Q: What does DFT-r2SCAN give for MnAgF6 [R-3]?
A: The volume is 13 Å³ per atom.

Task: estimate the DFT-r2SCAN result for Th<sub>4</sub>N<sub>4</sub>I<sub>3</sub>Br [I4mm, #107].
Answer: energy of formation -2.2 eV per atom

Q: What does DFT-r2SCAN give for Na<sub>2</sub>In<sub>3</sub>Br<sub>5</sub> [C2/m, #12]?
A: The mean distance from Br to its 6 nearest neighbours is 3.193 Å.

Task: estimate the DFT-PBEsol result for Ti<sub>6</sub>AgSn [P-6m2, #187].
Answer: bulk modulus 126 GPa

Q: What does DFT-HSE06 give for RuIr<sub>3</sub> [Pmmm, #47] (remark: doubtful: it includes the strain energy of another functional's geometry)?
A: The energy relative to the I4/mmm structure is 3.35 meV/atom.

Task: estimate the DFT-PBEsol result for Ir<sub>5</sub>Al<sub>3</sub> [Cmmm, #65].
Answer: density of states within about 0.2 eV of the Fermi level 0.767 states/eV per atom

Task: estimate the HSE12s result for ScPt<sub>2</sub>Zn [I4/mmm, #139].
Answer: volume 16 Å³ per atom

Q: What does MACE-MPA-0 (machine-learned potential) give for KAlSiO4 [I-4]?
A: The elastic constant C44 is 5.47 GPa and the Poisson's ratio (Hill average) is 0.352.

Q: What does PET-OMat-S (machine-learned potential) give for OsPt5 [Cmmm]?
A: The energy of formation is 0.1 eV per atom.

Task: estimate the DFT-PBEsol result for MoNbCSn [P-3m1, #164].
Answer: lowest optical phonon at the zone centre (negative if imaginary) 64.16 cm⁻¹, resistivity from phonons at 300 K (in the basal plane) 26.34 μΩ cm, resistivity from phonons at 300 K (along c) 46.17 μΩ cm, electron-phonon coupling constant λ 0.599 and electrons' mean free path at 300 K 4.129 nm

Task: estimate the DFT-PBEsol result for CaSWO<sub>6</sub> [P3, #143] (remark: without LO-TO splitting).
Answer: top optical phonon 978 cm⁻¹

Task: estimate the DFT-HSE06 result for Be<sub>3</sub>N<sub>2</sub> [P6<sub>3</sub>/mmc, #194] (+2.4% biaxial (0001) strain at constant perpendicular cell length).
Answer: lowest optical phonon at the zone centre (negative if imaginary) 218.3 cm⁻¹

Task: estimate the LAK result for SrPdAu4 [F-43m].
Answer: density of states within about 0.2 eV of the Fermi level 0.226 states/eV per atom

Task: estimate the DFT-HSE06 result for PdIn<sub>2</sub> [Fm-3m, #225].
Answer: lowest optical phonon at the zone centre (negative if imaginary) 127.0 cm⁻¹

Task: estimate the DFT-PBEsol result for TiSnO4 [I-4m2] (+3% biaxial strain in the (001) plane).
Answer: energy relative to the unstrained cell 15.70 meV/atom and mean in-plane stress, positive in tension 6.674 GPa

Task: estimate the HSE12s result for Nb<sub>2</sub>Te [P4/nmm, #129].
Answer: calculated band gap 0.0 eV